Computed values

We ran r2SCAN+rVV10 on the (001) surface of Ag2HgGeSe3S (Cm) (remark: may be polar) and found that its surface energy is 0.85 J/m2. We ran r2SCAN+rVV10 on the (001) monoclinic ordered CdSb₀.₅As₀.₅ surface (P2₁/c, no. 14) and found that its surface energy is 0.53 J/m2. We ran r2SCAN+U on the (001) tetragonal MgNiO₂ surface (P4₂/mmc, no. 131) and found that its surface energy is 1.12 J/m2. When the (511) monoclinic In₃AsSe₃ surface (Cm, no. 8) is calculated with r2SCAN+rVV10, the surface energy is 0.59 J/m2. We ran r2SCAN meta-GGA on the (100) surface of AgInS2 (P41212) and found that its surface energy is 0.32 J/m2. When the (0001) rhombohedral SnReO₃ surface (R3̄, no. 148) is calculated with r2SCAN+rVV10, the surface energy is 0.16 J/m2. We ran r2SCAN+rVV10 on the (111) monoclinic CuC₂H₆SeCl surface (P2₁/c, no. 14) and found that its surface energy is 0.21 J/m2. When the (112̄0) trigonal Zn₃NiTi₂O₉ surface (P3c1, no. 158) (NM calculation) is calculated with r2SCAN meta-GGA, the surface energy is 1.31 J/m2. When the (312) orthorhombic W₂Re₄B₃ surface (Ima2, no. 46) is calculated with r2SCAN+rVV10, the surface energy is 3.32 J/m2. When the (311) surface of CuPd2O3 (Cccm) is calculated with r2SCAN+rVV10, the surface energy is 1.39 J/m2. When the (100) tetragonal SrPb₄Te₅ surface (I4/m, no. 87) is calculated with r2SCAN+rVV10, the surface energy is 0.44 J/m2. We ran DFT (PBEsol) on the (110) surface of OsIr7Al8 (Pm-3m) and found that its surface energy is 2.37 J/m2.